Relaxed structures from a DFT study of Fe on Ge's site at the 30° Shockley partial in Ge (Fd-3m)

They can include metastable forms and reference structures, such as a clean host or a free molecule. Learned potentials proposed many of the starting structures, and made any amorphous part.

The defect in the dipole's cell (FeGe575, charge -1, net moment 3 μB), relaxed in r2SCAN:
576
Lattice="21.4749 -19.7064 0.976 20.3655 19.7064 -0.8394 0 0 16.0607" pbc="T T T"
Ge 12.511 9.429 -0.344
Ge 28.773 10.248 -0.272
Ge 17.224 6.149 -0.165
Ge 26.499 6.957 -0.178
Ge 19.523 9.42 -0.153
Ge 26.473 9.407 -0.193
Ge 14.849 10.248 -0.222
Ge 14.868 12.721 -0.205
Ge 17.28 3.69 -0.093
Ge 24.252 3.683 -0.07
Ge 24.192 6.137 -0.13
Ge 19.546 6.962 -0.134
Ge 21.844 10.235 -0.145
Ge 21.848 12.694 -0.119
Ge 17.209 13.532 -0.134
Ge 24.165 13.513 -0.143
Ge 17.262 15.997 -0.059
Ge 24.202 15.97 -0.079
Ge 21.947 2.86 -0.048
Ge 19.609 16.811 -0.031
Ge 19.749 -0.416 0.089
Ge 15.2 0.406 0.074
Ge 22.049 0.404 0.069
Ge 12.935 -0.43 0.154
Ge 12.969 -2.901 0.288
Ge 26.895 -2.868 0.267
Ge 29.313 -6.967 0.417
Ge 31.651 -3.629 0.427
Ge 10.747 -6.304 0.464
Ge 31.637 -6.11 0.511
Ge 10.74 -3.897 0.46
Ge 8.41 -7.027 0.587
Ge 6.139 -2.896 0.702
Ge 33.966 -2.73 0.698
Ge 6.202 -0.41 0.876
Ge 3.945 0.427 0.974
Ge 41.283 -0.423 1.113
Ge 38.996 0.414 1.161
Ge 4.232 2.886 1.202
Ge 6.601 3.687 1.28
Fe 34.245 -0.434 1.389
Ge 6.647 6.155 1.366
Ge 34.577 3.754 1.516
Ge 34.584 6.193 1.549
Ge 8.996 6.943 1.577
Ge 11.344 10.282 1.633
Ge 13.711 6.14 1.743
Ge 29.966 7 1.686
Ge 29.946 9.441 1.703
Ge 9.6 -0.654 1.794
Ge 11.435 2.811 1.752
Ge 32.297 2.906 1.767
Ge 13.755 3.674 1.831
Ge 27.674 6.146 1.817
Ge 16.039 6.966 1.825
Ge 16.025 9.431 1.798
Ge 18.355 10.245 1.849
Ge 25.315 10.225 1.823
Ge 25.312 12.675 1.844
Ge 18.461 2.864 1.939
Ge 25.428 2.862 1.937
Ge 20.774 3.681 1.946
Ge 27.724 3.69 1.878
Ge 20.714 6.138 1.884
Ge 23.029 6.954 1.877
Ge 23.002 9.409 1.859
Ge 18.366 12.708 1.874
Ge 20.695 13.521 1.897
Ge 25.563 0.405 2.029
Ge 20.744 15.981 1.968
Ge 23.07 16.806 1.953
Ge 16.289 -0.419 2.135
Ge 23.26 -0.418 2.065
Ge 30.151 -0.384 2.066
Ge 11.749 0.384 2.134
Ge 18.588 0.409 2.093
Ge 18.763 -16.817 2.194
Ge 21.084 -15.986 2.173
Ge 21.138 -13.527 2.25
Ge 21.069 -3.69 2.209
Ge 16.421 -2.876 2.226
Ge 23.383 -2.873 2.214
Ge 16.523 -12.69 2.31
Ge 23.463 -12.709 2.263
Ge 16.524 -10.24 2.336
Ge 23.48 -10.247 2.296
Ge 18.835 -9.42 2.294
Ge 25.808 -9.434 2.341
Ge 18.812 -6.965 2.28
Ge 25.798 -6.97 2.322
Ge 14.172 -6.167 2.349
Ge 21.125 -6.146 2.268
Ge 14.129 -3.712 2.293
Ge 28.093 -3.682 2.316
Ge 28.125 -6.148 2.399
Ge 9.581 -3.011 2.434
Ge 30.412 -2.824 2.373
Ge 30.492 -10.276 2.506
Ge 11.897 -9.464 2.463
Ge 11.882 -7.025 2.483
Ge 32.348 0.547 2.529
Ge 32.835 -6.935 2.554
Ge 7.254 -6.22 2.614
Ge 35.168 -6.091 2.74
Ge 7.276 -3.781 2.654
Ge 35.182 -3.587 2.754
Ge 7.577 0.375 2.8
Ge 37.566 -2.856 2.917
Ge 2.829 -0.428 2.975
Ge 0.546 0.417 3.032
Ge 37.782 -0.389 3.132
Ge 35.509 0.521 3.216
Ge 7.801 2.824 3.269
Ge 35.713 2.948 3.508
Ge 10.176 6.083 3.621
Ge 33.433 7.007 3.578
Ge 10.173 3.586 3.684
Ge 31.119 3.863 3.709
Ge 31.1 6.274 3.704
Ge 12.511 6.946 3.721
Ge 12.512 9.432 3.669
Ge 28.791 10.232 3.74
Ge 17.218 6.143 3.85
Ge 26.511 6.962 3.831
Ge 26.48 9.414 3.82
Ge 14.843 10.269 3.782
Ge 14.852 12.752 3.789
Ge 14.951 2.855 3.883
Ge 28.885 2.879 3.885
Ge 17.273 3.682 3.923
Ge 24.259 3.68 3.94
Ge 24.203 6.136 3.882
Ge 19.541 6.959 3.881
Ge 19.522 9.419 3.859
Ge 21.844 10.236 3.868
Ge 21.856 12.696 3.891
Ge 17.199 13.541 3.877
Ge 24.176 13.513 3.868
Ge 17.243 16.006 3.947
Ge 24.222 15.973 3.929
Ge 28.915 0.408 4.025
Ge 21.955 2.861 3.964
Ge 19.589 16.816 3.985
Ge 19.798 -0.414 4.09
Ge 26.647 -0.417 4.093
Ge 15.075 0.403 4.122
Ge 22.097 0.406 4.069
Ge 22.218 -16.817 4.17
Ge 17.649 -15.954 4.233
Ge 24.558 -15.987 4.194
Ge 17.594 -3.696 4.233
Ge 24.563 -3.695 4.246
Ge 19.897 -2.87 4.205
Ge 12.768 -0.456 4.232
Ge 17.679 -13.506 4.299
Ge 24.619 -13.526 4.274
Ge 19.991 -12.691 4.267
Ge 26.959 -12.714 4.339
Ge 19.997 -10.236 4.299
Ge 22.315 -9.422 4.3
Ge 15.345 -6.974 4.344
Ge 22.294 -6.965 4.286
Ge 24.615 -6.153 4.312
Ge 17.65 -6.15 4.289
Ge 12.971 -2.904 4.309
Ge 26.879 -2.866 4.283
Ge 13.068 -10.268 4.439
Ge 26.986 -10.243 4.364
Ge 15.367 -9.424 4.354
Ge 29.336 -6.943 4.434
Ge 29.325 -9.427 4.484
Ge 10.699 -6.176 4.487
Ge 31.672 -6.076 4.526
Ge 10.683 -3.712 4.492
Ge 31.688 -3.578 4.455
Ge 8.407 -7.026 4.603
Ge 6.183 -2.927 4.706
Ge 34.077 -2.805 4.825
Ge 6.4 -0.46 4.821
Ge 4.099 0.407 4.936
Ge 32.286 0.658 5.049
Ge 41.196 -0.417 5.147
Ge 38.899 0.427 5.205
Ge 4.255 2.876 5.204
Ge 34.455 -0.373 5.259
Ge 6.616 3.679 5.275
Ge 6.658 6.15 5.37
Ge 34.582 3.81 5.521
Ge 34.587 6.236 5.576
Ge 9.002 6.942 5.587
Ge 11.345 10.281 5.648
Ge 32.288 3.017 5.653
Ge 29.945 9.446 5.745
Ge 11.405 2.793 5.782
Ge 13.701 6.128 5.761
Ge 27.665 6.152 5.838
Ge 16.031 6.961 5.835
Ge 29.959 7.008 5.75
Ge 16.02 9.431 5.801
Ge 25.314 10.221 5.838
Ge 18.466 2.864 5.95
Ge 13.739 3.655 5.85
Ge 27.713 3.698 5.884
Ge 20.717 6.138 5.894
Ge 23.031 6.953 5.886
Ge 23.002 9.407 5.871
Ge 18.354 10.241 5.859
Ge 18.368 12.705 5.878
Ge 25.307 12.671 5.864
Ge 20.699 13.521 5.904
Ge 30.243 -0.364 5.982
Ge 25.419 2.865 5.961
Ge 20.777 3.681 5.958
Ge 20.752 15.982 5.97
Ge 23.08 16.808 5.955
Ge 16.326 -0.421 6.1
Ge 23.227 -0.418 6.116
Ge 18.617 0.409 6.075
Ge 25.517 0.409 6.095
Ge 18.751 -16.811 6.222
Ge 21.078 -15.985 6.196
Ge 21.066 -3.689 6.228
Ge 16.425 -2.877 6.232
Ge 23.377 -2.873 6.232
Ge 21.132 -13.524 6.267
Ge 16.533 -12.676 6.324
Ge 23.459 -12.702 6.282
Ge 23.481 -10.24 6.312
Ge 18.838 -9.414 6.312
Ge 18.811 -6.961 6.301
Ge 25.805 -6.96 6.336
Ge 21.123 -6.145 6.287
Ge 14.134 -3.715 6.313
Ge 28.103 -3.662 6.328
Ge 11.576 0.357 6.256
Ge 16.527 -10.229 6.353
Ge 25.812 -9.425 6.359
Ge 11.885 -7.029 6.447
Ge 14.177 -6.169 6.357
Ge 28.137 -6.133 6.411
Ge 30.436 -2.804 6.393
Ge 30.494 -10.277 6.52
Ge 11.897 -9.466 6.451
Ge 32.835 -6.937 6.577
Ge 7.248 -6.227 6.635
Ge 9.549 -3.002 6.583
Ge 7.253 -3.79 6.702
Ge 35.178 -6.137 6.783
Ge 35.212 -3.663 6.858
Ge 2.888 -0.423 6.921
Ge 7.396 0.412 6.921
Ge 37.579 -2.873 6.955
Ge 0.597 0.418 6.989
Ge 37.744 -0.404 7.226
Ge 9.531 -0.649 7.256
Ge 7.765 2.846 7.302
Ge 35.446 0.454 7.37
Ge 35.658 2.919 7.499
Ge 10.167 6.086 7.64
Ge 33.429 7.025 7.605
Ge 10.154 3.592 7.705
Ge 31.156 3.717 7.733
Ge 31.136 6.174 7.725
Ge 12.505 6.943 7.737
Ge 12.513 9.427 7.684
Ge 26.473 9.408 7.837
Ge 14.852 10.244 7.801
Ge 28.774 10.248 7.758
Ge 14.875 12.715 7.815
Ge 14.966 2.854 7.894
Ge 28.87 2.895 7.896
Ge 17.281 3.689 7.934
Ge 17.224 6.148 7.859
Ge 24.191 6.138 7.9
Ge 19.547 6.961 7.893
Ge 26.498 6.958 7.851
Ge 19.523 9.421 7.872
Ge 21.845 10.235 7.881
Ge 21.848 12.694 7.906
Ge 17.216 13.522 7.891
Ge 24.166 13.512 7.884
Ge 24.201 15.969 7.948
Ge 29.058 0.446 7.992
Ge 21.946 2.861 7.982
Ge 24.25 3.684 7.959
Ge 17.275 15.984 7.965
Ge 19.617 16.809 7.998
Ge 19.748 -0.415 8.12
Ge 26.756 -0.41 8.082
Ge 15.201 0.405 8.104
Ge 22.046 0.405 8.101
Ge 22.234 -16.818 8.179
Ge 24.573 -15.991 8.197
Ge 19.888 -2.87 8.222
Ge 12.936 -0.43 8.185
Ge 17.615 -15.978 8.254
Ge 17.661 -13.521 8.318
Ge 24.625 -13.529 8.281
Ge 19.98 -12.703 8.285
Ge 26.966 -12.723 8.348
Ge 19.994 -10.244 8.314
Ge 22.314 -9.424 8.316
Ge 22.298 -6.965 8.3
Ge 17.638 -6.147 8.307
Ge 24.62 -6.149 8.327
Ge 17.585 -3.691 8.251
Ge 24.567 -3.688 8.259
Ge 12.969 -2.902 8.318
Ge 26.89 -2.864 8.298
Ge 26.987 -10.25 8.377
Ge 15.361 -9.425 8.373
Ge 15.333 -6.976 8.364
Ge 13.048 -10.238 8.463
Ge 29.324 -9.431 8.498
Ge 29.328 -6.946 8.451
Ge 10.748 -6.306 8.495
Ge 31.664 -6.087 8.548
Ge 10.74 -3.898 8.491
Ge 31.666 -3.59 8.487
Ge 8.41 -7.027 8.617
Ge 6.139 -2.898 8.729
Ge 34.04 -2.826 8.88
Ge 6.202 -0.412 8.898
Ge 3.946 0.427 8.993
Ge 41.299 -0.425 9.132
Ge 39.018 0.419 9.187
Ge 4.233 2.885 9.23
Ge 6.602 3.686 9.309
Ge 34.269 -0.384 9.385
Ge 6.648 6.154 9.396
Ge 34.569 3.765 9.553
Ge 34.584 6.204 9.587
Ge 8.997 6.94 9.606
Ge 29.958 7.014 9.728
Ge 29.943 9.451 9.741
Ge 11.346 10.271 9.663
Ge 9.598 -0.654 9.823
Ge 11.435 2.81 9.781
Ge 32.264 2.995 9.779
Ge 13.712 6.137 9.771
Ge 16.029 9.421 9.822
Ge 13.755 3.671 9.86
Ge 27.715 3.699 9.912
Ge 20.713 6.14 9.913
Ge 27.668 6.154 9.851
Ge 16.042 6.959 9.85
Ge 23.028 6.955 9.907
Ge 23.001 9.41 9.889
Ge 18.358 10.238 9.876
Ge 25.314 10.225 9.853
Ge 18.372 12.699 9.902
Ge 25.311 12.676 9.874
Ge 20.7 13.517 9.925
Ge 18.46 2.866 9.969
Ge 25.421 2.866 9.97
Ge 20.774 3.682 9.977
Ge 20.75 15.976 9.998
Ge 23.075 16.805 9.981
Ge 23.252 -0.417 10.101
Ge 30.098 -0.391 10.077
Ge 18.588 0.411 10.125
Ge 25.551 0.409 10.068
Ge 18.766 -16.816 10.228
Ge 21.088 -15.986 10.203
Ge 21.066 -3.69 10.24
Ge 23.378 -2.872 10.244
Ge 16.289 -0.418 10.166
Ge 11.747 0.382 10.164
Ge 21.138 -13.528 10.28
Ge 16.525 -12.688 10.345
Ge 23.464 -12.709 10.293
Ge 23.48 -10.247 10.326
Ge 18.835 -9.42 10.325
Ge 18.811 -6.965 10.311
Ge 21.124 -6.146 10.298
Ge 14.128 -3.711 10.324
Ge 28.085 -3.68 10.348
Ge 16.421 -2.875 10.257
Ge 16.524 -10.238 10.368
Ge 25.809 -9.432 10.372
Ge 25.798 -6.968 10.351
Ge 14.172 -6.165 10.381
Ge 28.126 -6.146 10.431
Ge 30.407 -2.822 10.426
Ge 32.255 0.635 10.416
Ge 30.492 -10.279 10.536
Ge 11.896 -9.46 10.503
Ge 11.881 -7.022 10.519
Ge 9.58 -3.011 10.464
Ge 32.841 -6.948 10.592
Ge 7.254 -6.221 10.645
Ge 7.275 -3.781 10.684
Ge 35.191 -6.161 10.791
Ge 7.573 0.373 10.828
Ge 35.235 -3.692 10.868
Ge 37.608 -2.896 10.961
Ge 2.843 -0.429 10.997
Ge 0.565 0.414 11.055
Ge 37.902 -0.437 11.184
Ge 35.642 0.385 11.311
Ge 7.8 2.821 11.299
Ge 35.701 2.871 11.502
Ge 33.437 6.997 11.622
Ge 10.172 3.582 11.714
Ge 10.175 6.079 11.651
Ge 31.097 6.281 11.743
Ge 12.513 9.421 11.701
Ge 31.11 3.874 11.757
Ge 12.51 6.937 11.751
Ge 14.852 10.234 11.816
Ge 28.789 10.233 11.779
Ge 14.873 12.702 11.833
Ge 14.95 2.856 11.914
Ge 28.877 2.885 11.917
Ge 17.217 6.143 11.881
Ge 24.201 6.139 11.915
Ge 19.541 6.959 11.912
Ge 26.508 6.965 11.867
Ge 19.522 9.419 11.891
Ge 26.478 9.416 11.853
Ge 21.844 10.235 11.899
Ge 21.856 12.695 11.924
Ge 17.211 13.516 11.912
Ge 24.176 13.513 11.899
Ge 21.954 2.863 11.997
Ge 17.273 3.682 11.954
Ge 24.259 3.682 11.976
Ge 17.262 15.976 11.998
Ge 24.223 15.973 11.961
Ge 19.602 16.806 12.02
Ge 19.797 -0.412 12.124
Ge 26.651 -0.415 12.125
Ge 22.096 0.408 12.106
Ge 28.92 0.415 12.062
Ge 22.222 -16.819 12.201
Ge 24.56 -15.989 12.223
Ge 19.896 -2.869 12.237
Ge 15.074 0.403 12.153
Ge 17.635 -15.986 12.264
Ge 17.67 -13.529 12.33
Ge 24.619 -13.527 12.304
Ge 19.984 -12.705 12.298
Ge 19.991 -10.246 12.328
Ge 22.311 -9.428 12.33
Ge 22.29 -6.969 12.315
Ge 17.65 -6.15 12.32
Ge 24.611 -6.156 12.342
Ge 17.594 -3.695 12.265
Ge 24.556 -3.697 12.274
Ge 12.97 -2.902 12.34
Ge 26.869 -2.867 12.314
Ge 12.767 -0.455 12.263
Ge 26.959 -12.716 12.369
Ge 26.985 -10.246 12.394
Ge 15.367 -9.425 12.387
Ge 15.344 -6.974 12.376
Ge 13.07 -10.275 12.476
Ge 29.324 -9.433 12.514
Ge 29.334 -6.949 12.464
Ge 10.697 -6.172 12.52
Ge 10.681 -3.709 12.523
Ge 31.689 -3.598 12.495
Ge 8.405 -7.024 12.638
Ge 31.671 -6.092 12.558
Ge 6.183 -2.927 12.737
Ge 34.083 -2.847 12.873
Ge 6.399 -0.46 12.853
Ge 4.098 0.405 12.969
Ge 32.35 0.611 12.989
Ge 41.247 -0.428 13.181
Ge 38.973 0.412 13.243
Ge 4.254 2.875 13.235
Ge 34.507 -0.43 13.326
Ge 6.615 3.676 13.305
Ge 6.656 6.147 13.401
Ge 34.602 3.736 13.552
Ge 34.599 6.182 13.603
Ge 9.001 6.937 13.616
Ge 32.3 2.966 13.664
Ge 11.342 10.269 13.677
Ge 11.404 2.793 13.813
Ge 13.7 6.127 13.794
Ge 29.963 7 13.794
Ge 16.023 9.423 13.843
Ge 29.946 9.441 13.781
Ge 13.738 3.655 13.882
Ge 27.718 3.697 13.923
Ge 20.716 6.139 13.927
Ge 27.666 6.151 13.872
Ge 16.032 6.956 13.872
Ge 23.029 6.954 13.919
Ge 23 9.408 13.904
Ge 18.355 10.237 13.895
Ge 25.312 10.222 13.871
Ge 18.372 12.7 13.921
Ge 25.306 12.672 13.897
Ge 20.701 13.518 13.939
Ge 30.288 -0.376 13.985
Ge 18.465 2.865 13.982
Ge 25.423 2.864 13.994
Ge 20.776 3.683 13.99
Ge 20.755 15.978 14.009
Ge 23.082 16.808 13.989
Ge 16.325 -0.42 14.131
Ge 23.236 -0.418 14.148
Ge 18.615 0.41 14.107
Ge 25.531 0.408 14.133
Ge 21.078 -15.987 14.225
Ge 18.756 -16.821 14.255
Ge 21.133 -13.528 14.298
Ge 23.458 -12.705 14.312
Ge 23.479 -10.244 14.341
Ge 18.836 -9.421 14.342
Ge 18.81 -6.966 14.331
Ge 21.122 -6.148 14.317
Ge 14.134 -3.715 14.344
Ge 21.066 -3.691 14.258
Ge 28.093 -3.669 14.35
Ge 16.425 -2.877 14.263
Ge 23.377 -2.873 14.264
Ge 11.574 0.357 14.288
Ge 16.531 -12.692 14.355
Ge 16.526 -10.241 14.383
Ge 25.809 -9.43 14.389
Ge 25.801 -6.964 14.364
Ge 14.177 -6.169 14.388
Ge 28.131 -6.14 14.439
Ge 30.422 -2.822 14.42
Ge 11.897 -9.467 14.483
Ge 11.885 -7.03 14.477
Ge 30.491 -10.285 14.55
Ge 32.831 -6.955 14.61
Ge 9.547 -3 14.615
Ge 7.246 -6.225 14.668
Ge 7.253 -3.788 14.735
Ge 35.183 -6.179 14.804
Ge 35.21 -3.724 14.891
Ge 37.574 -2.886 14.979
Ge 2.894 -0.424 14.963
Ge 0.605 0.414 15.036
Ge 7.392 0.412 14.955
Ge 37.778 -0.414 15.218
Ge 9.529 -0.647 15.289
Ge 7.764 2.846 15.333
Ge 35.472 0.325 15.506
Ge 35.664 2.828 15.542
Ge 33.437 7.005 15.624
Ge 10.154 3.592 15.736
Ge 10.166 6.087 15.671
Ge 31.189 3.661 15.775
Ge 31.152 6.133 15.753
Ge 12.504 6.944 15.769
Ge 14.965 2.855 15.926
Ge 28.888 2.883 15.926
Ge 29.113 0.437 16.024
Ge 26.794 -0.413 16.111
Ge 22.232 -16.82 16.21
Ge 24.57 -15.994 16.228
Ge 17.6 -15.996 16.283
Ge 17.66 -13.535 16.349
Ge 24.622 -13.533 16.312
Ge 19.977 -12.709 16.316
Ge 19.993 -10.248 16.345
Ge 22.313 -9.427 16.347
Ge 22.298 -6.966 16.33
Ge 17.638 -6.15 16.337
Ge 17.586 -3.693 16.281
Ge 24.571 -3.688 16.289
Ge 19.889 -2.871 16.253
Ge 26.961 -12.73 16.379
Ge 26.981 -10.26 16.406
Ge 15.36 -9.431 16.401
Ge 15.333 -6.98 16.392
Ge 24.621 -6.15 16.357
Ge 13.051 -10.253 16.485
Ge 29.314 -9.445 16.527
